Computed values

r2SCAN gives a (001)-oriented CuRhCa3 surface [Pmmn] (thickness t = 12.9 Å) a specific surface energy of 0.6 J/m^2.